DFT results

1. amorphous Ga-Zn oxide (Ga:Zn = 5:1), Ga atom (bonded to 4 O; 2.89 Å from the defect) at an O vacancy (charge 0; the missing O was bonded to 2 Ga and 1 Zn; nearest metals Ga at 1.6 Å, Ga at 1.6 Å, Zn at 2.3 Å, Ga at 2.9 Å and Ga at 3.2 Å): r2SCAN (remark: such values missed their lab check; a learned potential made the glass) quadrupole coupling C_Q of ⁷¹Ga 17.0 MHz, field-gradient asymmetry η 0.46
2. amorphous gallium zinc oxide with an atomic Ga:Zn ratio of 2:1, Ga atom (bonded to 4 O; 2.45 Å from the defect) at interstitial H (charge -1; as a hydroxyl; nearest metals Ga at 2.4 Å, Zn at 2.6 Å, Zn at 2.7 Å, Zn at 3.1 Å and Ga at 3.2 Å): HSE06 on r2SCAN geometries (remark: such values missed their lab check; a learned potential made the glass; metals trap two of the electrons; the sign means little, as η is near 1) quadrupole coupling C_Q of ⁷¹Ga 17.5 MHz
3. amorphous indium gallium oxide with an atomic In:Ga ratio of 1:5, Ga atom (bonded to 5 O at 1.90 to 2.04 Å), non-defective cell, melt-quench realization 7: r2SCAN with semicore states (remark: such values missed their lab check; a learned potential made the glass) quadrupole coupling C_Q of ⁷¹Ga 24.2 MHz